Formula	Symmetry	Functional	Calculated Eg,dir − Eg (G0W0, no excitonic effects) [eV]
Ag₂TeO₃ (silver tellurite)	P2₁/c	G₀W₀@r2SCAN	0.18
ordered Ga₀.₅Al₀.₅I₂	P2₁/c	G₀W₀@r2SCAN	0.06
RbBeNbO₄	Pna2₁	G₀W₀@r2SCAN	0.03
orthorhombic LaInO3	Pnma	G₀W₀@r2SCAN	0.00
MgBO₂F	Pca2₁	G₀W₀@r2SCAN	0.00
MgAl₂Te₄	I-4	G₀W₀@r2SCAN	0.00
C₁₄H₆N₆Se	P-1	G₀W₀@r2SCAN	0.02
As2O3	Cc	G₀W₀@r2SCAN	0.12
SrB₂O₃F₂	P321	G₀W₀@r2SCAN	0.19
CsTiF₅	Pnma	G₀W₀@r2SCAN	0.00
Cs2Mg2Be3F12	P213	G₀W₀@r2SCAN	0.00
Cs6CdBr6Cl2	Fm-3m	G₀W₀@r2SCAN	0.04